Calculated properties

aqueous Ge-Sn scission with OH⁻ as the etching species (GeH₃-SnH₃ cluster for GeSn), direct mechanism with no adduct intermediate, 3 additional explicit waters, etchant concentration 1 mol/L by ωB97M-V/SMD//B3LYP-D4 (remark: this method missed its lab check) => ΔG of the reactant complex vs. separated reactants (25 °C) 30.1 kJ/mol, free energy of TS1 (forming Ge-O, breaking Ge-Sn) relative to isolated reactants at 25 °C 74.9 kJ/mol, free energy at 25 °C of the bond-cleaved intermediate with a new group on the centre, relative to the isolated reactants 53.7 kJ/mol, TS2 free energy referenced to the free reactants (H-transfer step, T = 25 °C) 106.2 kJ/mol, free energy of the product complex with respect to the isolated reactants at 25 °C 43.6 kJ/mol
Si–Ge oxidation by H₂O₂(aq) in SiGe modeled as the SiH₂(OH)-Ge(SiH₃)₃ cluster, 3 additional explicit water molecules, 1 M etchant, stepwise oxidation by ωB97M-V/SMD//B3LYP-D4 (remark: this method missed its lab check) => ΔG of the reactant complex vs. separated reactants (25 °C) 22.9 kJ/mol, Gibbs energy change from the separated reactants to the first intermediate (adduct) at 25 °C 75.4 kJ/mol, Gibbs free energy change from the separated reactants to the second intermediate, an adduct, at 25 °C 34.7 kJ/mol, Gibbs energy of the third transition state relative to the separated reactants (Ge-O forms, Si-Ge breaks, O-O breaks and 2 H transfers, 25 °C) 93.6 kJ/mol, free energy of the product complex with respect to the isolated reactants at 25 °C -414.6 kJ/mol
the aqueous cleavage of the Ga-O bond of Ga(OH)2(H2O)-OGa(OH)2(H2O) (a cluster model of Ga2O3) by water, 3 further explicit waters, in pure water, hydrolysis by LC-ωPBE-D3(BJ)/SMD//B3LYP-D4 (remark: this method missed its lab check; includes the metal's uptake of water; the metal may hold too few waters; forms with a further bridge, which can be much lower, were left out) => ΔG of the reactant complex vs. separated reactants (25 °C) -5.1 kJ/mol, Gibbs energy of activation Δ‡G from separated reactants (gallium–oxygen bond cleavage, T = 25 °C) 30.1 kJ/mol, free energy of the product complex with respect to the isolated reactants at 25 °C 3.1 kJ/mol
the aqueous cleavage of the Si-O bond of Si(OSi(OH)3)(OH)2-OSi(OH)3 (a cluster model of SiO2) by water, 3 further explicit waters, in pure water, associative path by ωB97M-V/C-PCM//B3LYP-D4 (remark: this method missed its lab check) => ΔG of the reactant complex vs. separated reactants (25 °C) -4.6 kJ/mol, Gibbs energy change from the separated reactants to the first intermediate (adduct) at 25 °C 82.8 kJ/mol, Gibbs free energy change from the separated reactants to the second intermediate, an adduct, at 25 °C 68.1 kJ/mol, free energy of the product complex with respect to the isolated reactants at 25 °C 16.9 kJ/mol
aqueous cleavage of the Si-O bond of Si(OH)-O at a bridgehead of the cage Si(OSiH2O)3SiH (a cluster model of SiO2) by water, model with 3 extra explicit waters, reacting associatively in pure water by PBE0-D3(BJ)/SMD//B3LYP-D4 (remark: this method missed its lab check) => ΔG of the reactant complex vs. separated reactants (25 °C) 13.8 kJ/mol, G_rel of the 1st TS (forming Si–O bond, 25 °C, zero at separated reactants) 55.7 kJ/mol, Gibbs energy of the addition intermediate at 25 °C measured from the isolated reactants 50.2 kJ/mol, G(TS2) − ΣG(isolated reactants) for Si–O bond breaking with 3 H transfers at 25 °C 89.3 kJ/mol, free energy of the product complex with respect to the isolated reactants at 25 °C 10.7 kJ/mol
splitting of the Zr–N bond of ZrF₃-NHZr(OH)₃ (a molecular model of the oxidised surface of zirconium nitride) on reaction with HCl in water, route starting with metal binding of the new group, in 1 M pre-associated etchant with 3 extra explicit solvent waters by ωB97M-V/C-PCM//B3LYP-D4 (remark: this method missed its lab check; includes the metal's uptake of water; the metal may hold too few waters; forms with a further bridge, which can be much lower, were left out) => ΔG of the reactant complex vs. separated reactants (25 °C) -205.2 kJ/mol, G_rel of the 1st TS (forming Zr–Cl bond, 25 °C, zero at separated reactants) -173.0 kJ/mol, Gibbs free energy of the intermediate (bond intact, new non-water ligand on the metal) relative to the separated reactants at 25 °C -251.5 kJ/mol, Gibbs free energy of TS2 (Zr–N bond cleavage) relative to the separated reactants at 25 °C -176.2 kJ/mol, free energy of the product complex with respect to the isolated reactants at 25 °C -277.5 kJ/mol
aqueous cleavage of the Si-O bond of Si((CH2)3NH2)(OH)2-OSiH3 (a cluster model of a low-k film or a silane's monolayer) by OH⁻, 3 added explicit waters, c(etchant) = 1 mol/L, along the associative path by ωB97M-V/C-PCM//B3LYP-D4 (remark: this method missed its lab check) => ΔG of the reactant complex vs. separated reactants (25 °C) -7.3 kJ/mol, G_rel of the 1st TS (forming Si–O bond, 25 °C, zero at separated reactants) 49.3 kJ/mol, Gibbs energy of the addition intermediate at 25 °C measured from the isolated reactants 27.8 kJ/mol, Gibbs free energy of TS2 (Si–O bond cleavage) relative to the separated reactants at 25 °C 45.4 kJ/mol, free energy of the product complex with respect to the isolated reactants at 25 °C -6.4 kJ/mol
cleavage of the Si-N bond in Si(NH₂)₃-NHSi(OH)₃ (a Si3N4 model cluster) by aqueous F⁻, 3 added explicit waters, c(etchant) = 1 mol/L, along the associative path by LC-ωPBE-D3(BJ)/SMD//B3LYP-D4 (remark: this method missed its lab check) => ΔG of the reactant complex vs. separated reactants (25 °C) 24.2 kJ/mol, G_rel of the 1st TS (forming Si–F bond, 25 °C, zero at separated reactants) 57.5 kJ/mol, Gibbs energy change from the separated reactants to the first intermediate (adduct) at 25 °C 46.9 kJ/mol, Gibbs free energy change from the separated reactants to the second intermediate, an adduct, at 25 °C 12.1 kJ/mol, Gibbs energy ΔG of transition state 3 (hydrogen transfer step) with respect to infinitely separated reactants at 25 °C 48.6 kJ/mol, relative free energy ΔG of the adduct INT3 at 25 °C with the separated reactants as reference 38.4 kJ/mol
the aqueous cleavage of the Si-N bond of Si(NHSiH3)(OH)2-NHSiH3 (a cluster model of silicon nitride) by acid hydrolysis with H3O⁺, 3 further explicit waters, etchant at 1 mol/L, associative path by ωB97M-V/SMD//B3LYP-D4 (remark: this method missed its lab check) => ΔG of the reactant complex vs. separated reactants (25 °C) 23.1 kJ/mol, G_rel of the 1st TS (forming Si–O bond, 25 °C, zero at separated reactants) 38.6 kJ/mol, Gibbs energy change from the separated reactants to the first intermediate (adduct) at 25 °C 29.9 kJ/mol, Gibbs free energy change from the separated reactants to the second intermediate, an adduct, at 25 °C 46.5 kJ/mol, relative free energy ΔG of the adduct INT3 at 25 °C with the separated reactants as reference -6.7 kJ/mol, free energy of the product complex with respect to the isolated reactants at 25 °C -27.1 kJ/mol
Si–N bond scission by H₃PO₄ in water for the SiH₂(NH₂)–NHSiH₃ cluster model of H-rich SiN_x or polysilazane, 3 added explicit waters, c(etchant) = 1 mol/L, along the associative path by ωB97M-V/SMD//B3LYP-D4 (remark: this method missed its lab check) => ΔG of the reactant complex vs. separated reactants (25 °C) -0.1 kJ/mol, G_rel of the 1st TS (forming Si–O bond, 25 °C, zero at separated reactants) 9.2 kJ/mol, Gibbs energy change from the separated reactants to the first intermediate (adduct) at 25 °C -35.2 kJ/mol, TS2 free energy vs. free reactants (2 H transfers, 25 °C) 1.7 kJ/mol, Gibbs free energy change from the separated reactants to the second intermediate, an adduct, at 25 °C -36.8 kJ/mol, free energy of the product complex with respect to the isolated reactants at 25 °C -62.4 kJ/mol
the aqueous oxidation of the Si-H bond of SiF3-H by H2O2, 3 further explicit waters, etchant at 1 mol/L, multistep oxidation by PBE0-D3(BJ)/SMD//B3LYP-D4 (remark: this method missed its lab check) => ΔG of the reactant complex vs. separated reactants (25 °C) 35.8 kJ/mol, Gibbs energy of the addition intermediate at 25 °C measured from the isolated reactants 24.2 kJ/mol, ΔG(TS2) vs. separated reactants (O–H formation, Si–H and O–O scission, H transfer, 25 °C) 59.1 kJ/mol, free energy of the product complex with respect to the isolated reactants at 25 °C -429.9 kJ/mol
aqueous cleavage of the In-O bond of In(OH)2(H2O)-OSn(OH)3 (a cluster model of an oxide of In, Ga, Zn or Sn, such as IGZO or ITO) by HF with H3O⁺, route starting with metal binding of the new group, in 1 M pre-associated etchant with 3 extra explicit solvent waters by PBE0-D3(BJ)/SMD//B3LYP-D4 (remark: this method missed its lab check; includes the metal's uptake of water; the metal may hold too few waters; forms with a further bridge, which can be much lower, were left out) => ΔG of the reactant complex vs. separated reactants (25 °C) -133.4 kJ/mol, G_rel of the 1st TS (forming In–F bond, 25 °C, zero at separated reactants) -99.6 kJ/mol, Gibbs free energy of the intermediate (bond intact, new non-water ligand on the metal) relative to the separated reactants at 25 °C -150.7 kJ/mol, Gibbs free energy of TS2 (In–O bond cleavage) relative to the separated reactants at 25 °C -104.7 kJ/mol, free energy of the product complex with respect to the isolated reactants at 25 °C -131.5 kJ/mol
aqueous Al-N scission with H₂PO₄⁻ as the etching species (Al(OH)₂(H₂O)-NHAl(OH)₂(H₂O) cluster for AlN), extra explicit waters: 3, etchant: 1 M, path: new group binds to the metal first by ωB97M-V/SMD//B3LYP-D4 (remark: this method missed its lab check; includes the metal's uptake of water; the metal may hold too few waters; forms with a further bridge, which can be much lower, were left out) => ΔG of the reactant complex vs. separated reactants (25 °C) -19.4 kJ/mol, G_rel of the 1st TS (forming Al–O bond, 25 °C, zero at separated reactants) 5.2 kJ/mol, Gibbs free energy of the intermediate (bond intact, new non-water ligand on the metal) relative to the separated reactants at 25 °C -40.9 kJ/mol, Gibbs free energy of TS2 (Al–N bond cleavage) relative to the separated reactants at 25 °C 3.1 kJ/mol, free energy of the product complex with respect to the isolated reactants at 25 °C -75.1 kJ/mol
reaction in water in which HF and H₃O⁺ jointly split the Hf–N bond of a Hf(OH)₃-NH₂ cluster mimicking an oxidized hafnium nitride surface, route starting with metal binding of the new group, in 1 M pre-associated etchant with 3 extra explicit solvent waters by PBE0-D3(BJ)/SMD//B3LYP-D4 (remark: this method missed its lab check; includes the metal's uptake of water; the metal may hold too few waters) => ΔG of the reactant complex vs. separated reactants (25 °C) -160.8 kJ/mol, G_rel of the 1st TS (forming Hf–F bond, 25 °C, zero at separated reactants) -116.9 kJ/mol, Gibbs free energy of the intermediate (bond intact, new non-water ligand on the metal) relative to the separated reactants at 25 °C -187.3 kJ/mol, Gibbs free energy of TS2 (Hf–N bond cleavage) relative to the separated reactants at 25 °C -137.4 kJ/mol, free energy of the product complex with respect to the isolated reactants at 25 °C -199.7 kJ/mol
aqueous cleavage of the Si-N bond of Si(OH)2-NH in the ring Si(OH)2NH(SiH2NH) (a cluster model of silicon nitride) by HF with H3O⁺, microsolvated by 3 additional H2O, c(preassociated etchant) = 1 mol/L, associative path by LC-ωPBE-D3(BJ)/SMD//B3LYP-D4 (remark: this method missed its lab check) => ΔG of the reactant complex vs. separated reactants (25 °C) -8.6 kJ/mol, Gibbs energy of the addition intermediate at 25 °C measured from the isolated reactants -72.0 kJ/mol, Gibbs free energy of TS2 (Si–N bond cleavage) relative to the separated reactants at 25 °C -65.8 kJ/mol, free energy of the product complex with respect to the isolated reactants at 25 °C -139.8 kJ/mol
the aqueous cleavage of the Si-N bond of SiF3-NHSiH3 (a cluster model of silicon nitride) by F⁻ with NH4⁺, 3 further explicit waters, etchant at 1 mol/L, its parts already together, associative path by DLPNO-CCSD(T)/CBS//B3LYP-D4 plus ωB97M-V/SMD solvation (remark: this method missed its lab check) => ΔG of the reactant complex vs. separated reactants (25 °C) 19.4 kJ/mol, G_rel of the 1st TS (forming Si–F bond, 25 °C, zero at separated reactants) 21.2 kJ/mol, Gibbs energy change from the separated reactants to the first intermediate (adduct) at 25 °C -28.5 kJ/mol, Gibbs free energy change from the separated reactants to the second intermediate, an adduct, at 25 °C 13.8 kJ/mol, Gibbs energy ΔG of transition state 3 (hydrogen transfer step) with respect to infinitely separated reactants at 25 °C 14.9 kJ/mol, relative free energy ΔG of the adduct INT3 at 25 °C with the separated reactants as reference -21.1 kJ/mol
H₂O₂ oxidation of the Si–H bond of the Si model cluster Si(SiH₃)₃–H in water, 3 additional explicit water molecules, 1 M etchant, stepwise oxidation by ωB97M-V/C-PCM//B3LYP-D4 (remark: this method missed its lab check) => ΔG of the reactant complex vs. separated reactants (25 °C) 33.0 kJ/mol, Gibbs activation energy ΔG‡ of TS1 measured from the separate reactants (2 H transfers with formation of the Si-O bond, 25 °C) 123.1 kJ/mol, Gibbs energy of the addition intermediate at 25 °C measured from the isolated reactants 121.3 kJ/mol, G(TS2) − G(separated reactants) at 25 °C (TS2: H–O formation, Si–H and O–O cleavage) 154.8 kJ/mol, free energy of the product complex with respect to the isolated reactants at 25 °C -375.3 kJ/mol
B(OH)₂–OB(OH)₂ + H₃O⁺(aq) (B–O acid hydrolysis, B₂O₃ cluster model), 3 added explicit waters, c(etchant) = 1 mol/L, along the associative path by r2SCAN-D4/SMD//B3LYP-D4 (remark: this method missed its lab check; probably too high, as the hydronium must stay beside the bond) => ΔG of the reactant complex vs. separated reactants (25 °C) 23.0 kJ/mol, G_rel of the 1st TS (forming B–O bond, 25 °C, zero at separated reactants) 58.4 kJ/mol, Gibbs energy change from the separated reactants to the first intermediate (adduct) at 25 °C 49.1 kJ/mol, TS2 free energy referenced to the free reactants (H-transfer step, T = 25 °C) 52.0 kJ/mol, Gibbs free energy change from the separated reactants to the second intermediate, an adduct, at 25 °C 54.3 kJ/mol, ΔG(TS3, B–O cleavage + H transfer) vs. separated reactants at 25 °C 58.1 kJ/mol
Si(OH)F₂–OSi(OH)₃ + H₃O⁺(aq) (Si–O acid hydrolysis, SiO₂ cluster model), 3 added explicit waters, c(etchant) = 1 mol/L, along the associative path by LC-ωPBE-D3(BJ)/SMD//B3LYP-D4 (remark: this method missed its lab check; probably too high, as the hydronium must stay beside the bond) => ΔG of the reactant complex vs. separated reactants (25 °C) 26.3 kJ/mol, G_rel of the 1st TS (forming Si–O bond, 25 °C, zero at separated reactants) 59.5 kJ/mol, Gibbs energy change from the separated reactants to the first intermediate (adduct) at 25 °C 49.2 kJ/mol, TS2 free energy referenced to the free reactants (H-transfer step, T = 25 °C) 72.6 kJ/mol, Gibbs free energy change from the separated reactants to the second intermediate, an adduct, at 25 °C 69.8 kJ/mol, Gibbs energy ΔG of transition state 3 (hydrogen transfer step) with respect to infinitely separated reactants at 25 °C 72.5 kJ/mol
aqueous Si-O scission with HF₂⁻ as the etching species (Si(OSiH₃)(OH)₂-OSiH₃ cluster for SiO₂), 3 added explicit waters, c(etchant) = 1 mol/L, along the associative path by LC-ωPBE-D3(BJ)/SMD//B3LYP-D4 (remark: this method missed its lab check) => ΔG of the reactant complex vs. separated reactants (25 °C) 18.3 kJ/mol, G(TS1) − G(separated reactants) for Si–F bond formation with H transfer at 25 °C 54.9 kJ/mol, Gibbs energy change from the separated reactants to the first intermediate (adduct) at 25 °C 39.1 kJ/mol, Gibbs free energy change from the separated reactants to the second intermediate, an adduct, at 25 °C 44.7 kJ/mol, G(TS3, Si-O breaking) − ΣG(isolated reactants) at 25 °C 48.9 kJ/mol, free energy of the product complex with respect to the isolated reactants at 25 °C 24.2 kJ/mol
the aqueous cleavage of the Hf-O bond of Hf(OH)3-OY(OH)2(H2O) (a cluster model of doped or mixed HfO2) by HF, 3 further explicit waters, etchant at 1 mol/L, a path on which the metal first binds the new group by PBE0-D3(BJ)/SMD//B3LYP-D4 (remark: this method missed its lab check; includes the metal's uptake of water; the metal may hold too few waters; forms with a further bridge, which can be much lower, were left out) => ΔG of the reactant complex vs. separated reactants (25 °C) -88.9 kJ/mol, G_rel of the 1st TS (forming Hf–F bond, 25 °C, zero at separated reactants) -63.6 kJ/mol, Gibbs free energy of the intermediate (bond intact, new non-water ligand on the metal) relative to the separated reactants at 25 °C -131.2 kJ/mol, Gibbs free energy of TS2 (Hf–O bond cleavage) relative to the separated reactants at 25 °C -76.8 kJ/mol, free energy of the product complex with respect to the isolated reactants at 25 °C -97.3 kJ/mol
aqueous reaction in which the HO₂⁻ anion oxidizes the silicon–germanium bond of the SiGe model cluster SiHF₂-GeH₃, 3 additional explicit water molecules, 1 M etchant, stepwise oxidation by ωB97M-V/SMD//B3LYP-D4 (remark: this method missed its lab check) => ΔG of the reactant complex vs. separated reactants (25 °C) 20.0 kJ/mol, Gibbs energy of the addition intermediate at 25 °C measured from the isolated reactants -51.6 kJ/mol, free energy of the second transition state (formation of the Ge-O bond, cleavage of the Si-Ge and O-O bonds and hydrogen transfer) with respect to the isolated reactants at 25 °C -12.8 kJ/mol, free energy of the product complex with respect to the isolated reactants at 25 °C -520.3 kJ/mol
Sn(OH)₃–OSn(OH)₃ + H₃O⁺(aq) (Sn–O acid hydrolysis, SnO₂ cluster model), 1 further explicit water, etchant at 1 mol/L, hydrolysis by ωB97M-V/C-PCM//B3LYP-D4 (remark: this method missed its lab check; includes the metal's uptake of water; the metal may hold too few waters; with so few waters the separated reactants lie too high, so the etchant seems too reactive; forms with a further bridge, which can be much lower, were left out) => ΔG of the reactant complex vs. separated reactants (25 °C) -58.1 kJ/mol, Gibbs energy of activation Δ‡G from separated reactants (tin–oxygen bond cleavage, T = 25 °C) -11.7 kJ/mol, free energy of the product complex with respect to the isolated reactants at 25 °C -4.3 kJ/mol
aqueous reaction Si(OSiH₃)₂(CH₃)-OSiH₃ + H2O (Si–O cleavage, low-k organosilicate cluster model), model with 3 extra explicit waters, reacting associatively in pure water by DLPNO-CCSD(T)/CBS//B3LYP-D4 plus ωB97M-V/SMD solvation (remark: this method missed its lab check) => ΔG of the reactant complex vs. separated reactants (25 °C) 28.5 kJ/mol, Gibbs activation energy ΔG‡ of TS1 measured from the separate reactants (2 H transfers with formation of the Si-O bond, 25 °C) 128.6 kJ/mol, Gibbs energy change from the separated reactants to the first intermediate (adduct) at 25 °C 119.3 kJ/mol, Gibbs free energy change from the separated reactants to the second intermediate, an adduct, at 25 °C 106.5 kJ/mol, G_rel of TS3 (breaking Si···O bond, 3 H transfers, zero at separated reactants, 25 °C) 122.9 kJ/mol, free energy of the product complex with respect to the isolated reactants at 25 °C 35.8 kJ/mol
aqueous GaF₂(H₂O)-OGa(OH)₂(H₂O) + HF + H₃O⁺ reaction (Ga–O cleavage, Ga₂O₃ cluster model), route starting with metal binding of the new group, in 1 M pre-associated etchant with 3 extra explicit solvent waters by PBE0-D3(BJ)/SMD//B3LYP-D4 (remark: this method missed its lab check; includes the metal's uptake of water; the metal may hold too few waters; forms with a further bridge, which can be much lower, were left out) => ΔG of the reactant complex vs. separated reactants (25 °C) -29.7 kJ/mol, G(TS1) − G(separated reactants) for Ga–F bond formation with H transfer at 25 °C -6.4 kJ/mol, Gibbs free energy of the intermediate (bond intact, new non-water ligand on the metal) relative to the separated reactants at 25 °C -44.8 kJ/mol, Gibbs free energy of TS2 (Ga–O bond cleavage) relative to the separated reactants at 25 °C -9.8 kJ/mol, free energy of the product complex with respect to the isolated reactants at 25 °C -33.2 kJ/mol
the aqueous cleavage of the Si-O bond of Si(OH)2-O in the ring Si(OH)2O(SiH2O)4 (a cluster model of SiO2) by OH⁻, 3 further explicit waters, etchant at 1 mol/L, associative path by PBE0-D3(BJ)/SMD//B3LYP-D4 (remark: this method missed its lab check) => ΔG of the reactant complex vs. separated reactants (25 °C) -27.7 kJ/mol, G(TS1) − G(separated reactants) for Si–O bond formation with H transfer at 25 °C 40.7 kJ/mol, Gibbs energy of the addition intermediate at 25 °C measured from the isolated reactants 6.4 kJ/mol, Gibbs free energy of TS2 (Si–O bond cleavage) relative to the separated reactants at 25 °C 25.5 kJ/mol, free energy of the product complex with respect to the isolated reactants at 25 °C -32.0 kJ/mol
the aqueous cleavage of the B-O bond of [B(OH)3-OSiH3]⁻ (a cluster model of borosilicate glass) by F⁻, 3 further explicit waters, etchant at 1 mol/L, dissociative path by ωB97M-V/C-PCM//B3LYP-D4 (remark: this method missed its lab check; continuum solvation is poor at so high a charge) => ΔG of the reactant complex vs. separated reactants (25 °C) 23.0 kJ/mol, Gibbs energy of the first transition state relative to the separated reactants (B-O breaks, 25 °C) 54.3 kJ/mol, free energy of the bond-cleaved intermediate (no replacement group bound) with respect to the isolated reactants at 25 °C 18.9 kJ/mol, G(TS2) − ΣG(isolated reactants) for the B–F bond-forming step at 25 °C 54.6 kJ/mol, free energy of the product complex with respect to the isolated reactants at 25 °C 29.2 kJ/mol
the aqueous cleavage of the Si-O bond of Si(OH)2-O in the ring Si(OH)2O(Si(OH)2O)2 (a cluster model of strained SiO2) by H3PO4, 3 further explicit waters, etchant at 1 mol/L, associative path by ωB97M-V/SMD//B3LYP-D4 (remark: this method missed its lab check) => ΔG of the reactant complex vs. separated reactants (25 °C) 5.7 kJ/mol, G(TS1) − G(separated reactants) for Si–O bond formation with H transfer at 25 °C 70.0 kJ/mol, Gibbs energy of the addition intermediate at 25 °C measured from the isolated reactants 47.8 kJ/mol, G(TS2) − ΣG(isolated reactants) for Si–O bond breaking with 3 H transfers at 25 °C 75.4 kJ/mol, free energy of the product complex with respect to the isolated reactants at 25 °C 26.2 kJ/mol
the aqueous cleavage of the Si-N bond of Si(OH)3-N(SiH3)2 (a cluster model of silicon nitride) by water (helped by H2SO4), 3 further explicit waters, etchant at 1 mol/L, its parts already together, associative path by r2SCAN-D4/SMD//B3LYP-D4 (remark: this method missed its lab check) => ΔG of the reactant complex vs. separated reactants (25 °C) 8.9 kJ/mol, G_rel of the 1st TS (forming Si–O bond, 25 °C, zero at separated reactants) 51.4 kJ/mol, Gibbs energy change from the separated reactants to the first intermediate (adduct) at 25 °C 37.4 kJ/mol, TS2 free energy referenced to the free reactants (H-transfer step, T = 25 °C) 40.8 kJ/mol, Gibbs free energy change from the separated reactants to the second intermediate, an adduct, at 25 °C 44.2 kJ/mol, G(TS3, Si-N breaking) − ΣG(isolated reactants) at 25 °C 45.3 kJ/mol
aqueous hydrolysis of Si(OH)F₂-OH at the Si–O linkage, model with 3 extra explicit waters, reacting associatively in pure water by r2SCAN-D4/SMD//B3LYP-D4 (remark: this method missed its lab check) => ΔG of the reactant complex vs. separated reactants (25 °C) -1.6 kJ/mol, G_rel of the 1st TS (forming Si–O bond, 25 °C, zero at separated reactants) 23.7 kJ/mol, Gibbs energy of the addition intermediate at 25 °C measured from the isolated reactants 12.8 kJ/mol, G(TS2) − ΣG(isolated reactants) for Si–O bond breaking with 2 H transfers at 25 °C 58.1 kJ/mol, free energy of the product complex with respect to the isolated reactants at 25 °C -1.2 kJ/mol
aqueous cleavage of the Si-As bond of SiH2(OH)-AsH2 (a cluster model of arsenic-doped silicon) by water, model with 3 extra explicit waters, reacting directly in pure water without forming an adduct by ωB97M-V/SMD//B3LYP-D4 (remark: this method missed its lab check) => ΔG of the reactant complex vs. separated reactants (25 °C) 15.7 kJ/mol, ΔG‡(TS1) from separated reactants for Si–O formation, Si–As cleavage and H transfer at 25 °C 77.1 kJ/mol, free energy at 25 °C of the bond-cleaved intermediate with a new group on the centre, relative to the isolated reactants 51.6 kJ/mol, free energy of the product complex with respect to the isolated reactants at 25 °C -59.5 kJ/mol
aqueous cleavage of the Ge-Ge bond of GeH2(GeH3)-GeH3 (a cluster model of germanium) by HO2⁻ (keeping its O-O bond), direct mechanism with no adduct intermediate, 3 additional explicit waters, etchant concentration 1 mol/L by ωB97M-V/SMD//B3LYP-D4 (remark: this method missed its lab check) => ΔG of the reactant complex vs. separated reactants (25 °C) 18.0 kJ/mol, free energy at 25 °C of the bond-cleaved intermediate with a new group on the centre, relative to the isolated reactants 88.0 kJ/mol, TS2 free energy referenced to the free reactants (H-transfer step, T = 25 °C) 105.6 kJ/mol, free energy of the product complex with respect to the isolated reactants at 25 °C 35.3 kJ/mol